cubic Xe (111) on an enargite-type Cu3PSe4 (010) substrate
functional: r2SCAN+rVV10 with HSE06 band edges
VBO (Xe − Cu3PSe4): -2.84 eV
CBO (Xe − Cu3PSe4): 3.06 eV

interface between a-Al0.5Y0.5O1.29N0.14 and 4H-SiC
functional: r2SCAN with hybrid band edges
remark: a learned potential made the glass; this method failed a lab check: barrier for electrons
electron barrier height: 0.550 eV

2D heterostructure ScOBr/HfS2
functional: r2SCAN+rVV10 with HSE06 band edges
remark: this method failed a lab check: barrier for holes
VBO (HfS2 − ScOBr): 1.21 eV

Bi(0001) on CdF2(111) (fluorite structure)
functional: r2SCAN+rVV10
separation between the metal and substrate slabs: 2.51 angstrom

monoclinic ZnV2O6 (001) on a monoclinic ScTaO4 (010) substrate
functional: r2SCAN+rVV10 with HSE06 band edges
VBO (ZnV2O6 − ScTaO4): 1.05 eV
CBO (ZnV2O6 − ScTaO4): -1.16 eV

film of face-centered cubic Au (110) on tetragonal CuGaTe2 (110)
functional: r2SCAN+rVV10
remark: this method failed a lab check: work of separation
interface separation energy: 1.21 J/m2

orthorhombic CaSnO3 (010) on a tetragonal CuGaS2 (101) substrate
functional: r2SCAN+rVV10 with HSE06 band edges
VBO (CaSnO3 − CuGaS2): -2.46 eV
CBO (CaSnO3 − CuGaS2): -0.432 eV

Im-3m K(110) on P4mm PbTiO3(100)
functional: r2SCAN+rVV10 with HSE06 band edges
remark: this method failed a lab check: a barrier's change between two metals on one substrate
n-type Schottky barrier height: 0.220 eV
p-type Schottky barrier height: 2.64 eV